amorphous HfOF2, ligand transfer F* + SiCl2(CH3)2 → Cl* + SiFCl(CH3)2, which hands Cl to a top Hf atom (originally bonded to 6 F), surface unit cell of 1.39 nm² / r²SCAN+rVV10 (remark: one site of one small amorphous model) / d(Cl–Hf) of the new bond in the product: 2.30 angstrom